Computed values

Crystal  System  Functional  Remark  Ionization energy of occupied level 19, counted from the highest, degenerate levels grouped [eV]  Ionization energy of occupied level 20, counted from the highest, degenerate levels grouped [eV]  Ionization energy of occupied level 21, counted from the highest, degenerate levels grouped [eV]  Ionization energy of occupied level 22, counted from the highest, degenerate levels grouped [eV]  Ionization energy of occupied level 23, counted from the highest, degenerate levels grouped [eV]  Ionization energy of occupied level 24, counted from the highest, degenerate levels grouped [eV]
gaseous Mo(EtCp)2  name: bis(ethylcyclopentadienyl)molybdenum  G0W0@ωB97X-D3(BJ)//ωB97X-D3(BJ)  not checked against measurements  15.1  15.6  16.5  17.4  17.8  20.3